Computed values

a-InGaZnO4, 24 In atoms, melt-quench model no. 2, without defects
functional: r²SCAN with semicore states
remark: such values missed their lab check, which had only other elements; a learned potential made the glass
¹¹⁵In C_Q magnitude averaged over all sites: 209 MHz
mean abs(C_Q) of ¹¹⁵In (12 sites, In–O CN = 5): 244 MHz
mean abs(C_Q) of ¹¹⁵In (12 sites, In–O CN = 6): 174 MHz